{"formula": "monoclinic Cs3 Ho2 S6 Y1", "sg": "C2/m", "xc": "r2SCAN+rVV10", "hole mass (along b) [m_e]": 0.71, "hole mass (along a) [m_e]": 0.71, "hole mass (normal to the ab plane) [m_e]": 4.8}
{"formula": "monoclinic gadolinium orthoniobate", "sg": "P2/c", "xc": "r²SCAN", "hole mass (at 31° from c) [m_e]": 1.4, "hole mass (at 31° from the normal to the bc plane) [m_e]": 2.8, "hole mass (along b) [m_e]": 3.4}